DFT results

rev-vdW-DF2 gives WGeSi(110) in I4mm (6.9 Å thin film) an average DOS within approximately ±0.2 eV of the Fermi level of 0.676 states/eV per atom. PBE gives LiMg₂ in P6₃/mmc (remark: doubtful) an average DOS within approximately ±0.2 eV of the Fermi level of 0.383 states/eV per atom. r²SCAN gives CsCl-type LaHg(110) in Pm3̄m (13.8 Å thin film) an average DOS within approximately ±0.2 eV of the Fermi level of 1.163 states/eV per atom. PBE gives TaNb₂N₃(010) in Cm (8.8 Å thin film) an average DOS within approximately ±0.2 eV of the Fermi level of 0.519 states/eV per atom. PBEsol predicts that the (010) surface of HfTaNbC3 in Imm2 (9.0 Å film) has an average DOS within approximately ±0.2 eV of the Fermi level of 0.238 states/eV per atom. PW91 gives a nanosheet of TiSnSe₄ in C2/m (thickness of 2 layers) an average DOS within approximately ±0.2 eV of the Fermi level of 0.228 states/eV per atom. PBE gives CrSi2-type TaGe₂(0001) (6.8 Å thin film) an average DOS within approximately ±0.2 eV of the Fermi level of 0.950 states/eV per atom. PBE predicts that MnAu2Al in Fm-3m has an average DOS within approximately ±0.2 eV of the Fermi level of 0.406 states/eV per atom, an average electron speed at the Fermi level of 7.989 10⁵ m/s, a near-E_F spin polarization of -28.16 % and a largest local magnetic moment (spin contribution) of 3.815 μB.